Calculated properties

Compound & Space group & System & Functional & Remark & Result \\
\hline
N loss from adsorbed MoNCl3 to give MoCl3* and N* on β-Mo2N(001) with Mo/N termination & - & - & RPBE//rev-vdW-DF2 & a lower path, on which other bonds change too, may exist; a much lower path may exist & E_TS − E_IS, with the adsorbed reactant as initial state 2.04 eV \\
amorphous phase of InGaZnO4 (3 K/ps quench) & - & O atom (bonded to 2 In and 1 Zn; to 2 In and 2 Zn without the defect; 3.19 Å from the defect) at an O vacancy (charge +2; the missing O was bonded to 1 In, 1 Ga and 1 Zn; nearest metals Ga at 2.2 Å, In at 2.3 Å, Zn at 2.3 Å, Zn at 2.7 Å and Zn at 3.2 Å) & HSE06 on r2SCAN geometries & such values missed their lab check; a learned potential made the glass & nuclear quadrupole coupling constant C_Q of ¹⁷O 4.58 MHz \\
zinc-blende GeSi & F-43m & Cd on Ge's site & r2SCAN with HSE06 band edges & a charge may not be stable; unreliable, as a larger cell changes the relaxation energy greatly & average phonon energy for electron capture in charge state 0 36 meV \\
Si3N4-covered Si(001) & - & Si atom (bonded to 4 N at 1.69 to 1.80 Å; 4.3 Å into the amorphous Si3N4 from the interface) in a stack & HSE06 ΔSCF & atoms' shifts narrowly missed their lab check; one small model of the interface; the frozen core made Si's shifts 12% too large in test molecules; includes this model's interface dipole & Si 2p BE shift (reference: mean Si⁰ peak position inside the Si layer) 2.97 eV \\
β-Si3N4(0001) with 6.0 OH/nm² and 6.0 NH/nm² & - & MoCl5 adsorbed, lateral cell area: 1.50 nm² & r2SCAN+rVV10 & includes a surface proton's move; the slab has a lower form & Δμ_z of the cell on adsorption, with z along the outward normal and positive meaning positive end outward 0.03 e Å; zero-point energy correction to the adsorption energy 0.02 eV; harmonic adsorption entropy at 250 °C and 1 bar -191 J/(mol K) \\
reaction in which H2O2 in water oxidizes the germanium–silicon bond of the SiGe model cluster Ge(SiH3)F2-SiH3 & - & multistep oxidation in 1 M etchant with 3 extra explicit solvent waters & ωB97M-V/C-PCM//B3LYP-D4 & this method missed its lab check; a structure keeps a stray imaginary mode & Gibbs free energy of the product complex relative to the separated reactants at 25 °C -434.8 kJ/mol \\
substrate-free ZrO2 film with a thickness of 8 cation layers, cut parallel to the (101) plane of the polar Pca21 crystal & - & c as the polar axis, unpassivated & r2SCAN+rVV10 & not checked against measurements; it may have no barrier to the lower form; only metastable; the k-mesh can miss a band edge & electron affinity χ of the positively poled surface, referenced to the bulk conduction band minimum 1.56 eV; electron affinity E_vac − E_C (bulk E_C, surface with negative bound polarization charge) 3.24 eV \\
amorphous multicomponent oxide with In, Ga and Zn cations in a mole ratio of 3:1:2 & - & In atom (bonded to 5 O; to 4 O without the defect; 3.39 Å from the defect) at an O vacancy (charge +2; the missing O was bonded to 1 In, 1 Ga and 2 Zn; nearest metals Zn at 2.6 Å, Zn at 2.9 Å, Ga at 3.1 Å, In at 3.1 Å and In at 3.4 Å) & r2SCAN & such values missed their lab check, which had only other elements; a learned potential made the glass; includes a lasting rearrangement of the glass & C_Q(¹¹⁵In) 279 MHz; EFG tensor asymmetry 0.56 \\
Pca2₁ ZrO2 with 3.12% Mg on cation sites, compensated by vacancies on 1.56% of O sites & - & epitaxially strained to the (111) plane of the polar phase at +1% biaxial strain, in its own lowest-energy orientation, single Zr31MgO63 SQS & r2SCAN+rVV10 & - & average Bader charge per Mg atom 1.77 e; average Bader charge per Zr atom 2.69 e; average Bader charge per O atom -1.35 e \\
reactant complex of the gas-phase oxidative addition Rh(EtCp) + NH3 → RhH(EtCp)(NH2) & - & triplet spin state & PW6B95-D3(BJ)//ωB97X-D3(BJ) & not checked against measurements & H_rel (298 K, separated reactants as zero) -97.4 kJ/mol \\
Mo(C6H6)(CO) adsorbed on O-precovered Mo(110) with 8.0 O atoms per nm² & - & simulation cell of 1.12 nm² in the surface plane & optB88-vdW//rev-vdW-DF2 & the same calculation in rev-vdW-DF2 missed its lab check on clean surfaces; the layer rearranges into a higher form than its reference, and a lower one may exist & ΔE_form (ref. Mo(s), CH4(g), H2O(g), H2(g)) 6.47 eV \\
4H-CSi & - & B atom occupying a C lattice site (BC), 4H, C(k) site, neutral charge state, 1 unpaired electron, defect concentration 1 × 10²⁰ cm⁻³, directionally averaged & PBEsol (partly with r2SCAN force constants) + T-matrix and Boltzmann transport & the same calculation in r2SCAN missed its lab check; leaves out scattering by the defect's spin or reorientation; rough, as its electronic state depends on the k-points; the force constants are rough; sensitive to a small gap between the defect's levels & LTC at 300 K with a 20 nm boundary MFP 26.3 W m⁻¹ K⁻¹; LTC at 300 K with a 100 nm boundary MFP 60.6 W m⁻¹ K⁻¹; LTC at 300 K with a 1000 nm boundary MFP 121 W m⁻¹ K⁻¹ \\